amorphous Al2O3 with 7.2 F per nm², Al atom (bonded to 2 C, and to F of the surface) of intact adsorbed AlMe3, coverage 0.90 per nm² by HSE06 ΔSCF on r2SCAN+rVV10 geometries (remark: its lab check passed, but had no case like this; one small patch, and a learned potential made the glass; the surface is metastable, as it has a lower form; partly dissociated, with a bond stretched by over 18%; at best metastable, as a reacted form is lower; a bond of the surface opens) → core-level Al 2p3/2 binding-energy shift (relative to the substrate's own line) -0.51 eV
bare RuAl(110), surface Al atom (bonded to 6 Ru, and to 2 O of the adsorbate; 0.2 Å above the adsorbate-free surface's top heavy atom) beside reacted O2 (split into 2 × O (on Al and Ru)), coverage 1.00 per nm² by r2SCAN ΔSCF on r2SCAN+rVV10 geometries (remark: its lab check passed, but had no case like this; other products may be lower) → core-level Al 2p3/2 binding-energy shift (relative to the substrate's own line) 0.85 eV, initial-state part of the Al 2p3/2 shift (relative to the substrate's own line) 0.59 eV, final-state (screening) part of the Al 2p3/2 shift (relative to the substrate's own line) 0.26 eV
clean NiAl(110) slab, surface Al atom (bonded to 6 Ni and 4 Al, and to O of the adsorbate; level with the adsorbate-free surface's top heavy atom; one of 2 alike) beside intact adsorbed acetone, areal coverage of 1.08 per square nanometer by r2SCAN ΔSCF on r2SCAN+rVV10 geometries (remark: its lab check passed, but had no case like this) → core-level Al 2p3/2 binding-energy shift (relative to the substrate's own line) 0.43 eV, initial-state part of the Al 2p3/2 shift (relative to the substrate's own line) 0.56 eV, final-state (screening) part of the Al 2p3/2 shift (relative to the substrate's own line) -0.13 eV